DFT results

CaIrRuSn2 (I-4m2) was studied in PET-OMAD-S (machine-learned potential), where its shear modulus (VRH average) equals 29.24 GPa, its Young's modulus E in the Hill approximation equals 79.75 GPa, its elastic stiffness constant C11 equals 134.4 GPa, its elastic stiffness constant C12 equals 65.00 GPa, its elastic stiffness constant C13 equals 84.79 GPa and its elastic stiffness constant C33 equals 146.8 GPa.
Cu3Ag2Ir (P2/m) was studied in vdW-DF2, where its lowest Γ-point phonon frequency excluding acoustic modes (imaginary reported as negative) equals 47.90 cm-1.
Within r²SCAN+rVV10, NiCoTe4 (P2/m) is found to have a cell parameter a of 5.417 Å, a b lattice parameter of 3.809 Å, a c lattice constant of 6.609 Å, a ρ of 7.648 g/cm3, a nearest-neighbor distance averaged over all atoms of 2.535 Å and an average distance d_avg from Co to the 6 nearest atoms of 2.538 Å.
BiLaLi2Te4 (P2/m) was studied in rMS-RPBEl, where its hole effective mass mh* harmonically averaged over directions equals 0.292 m_0.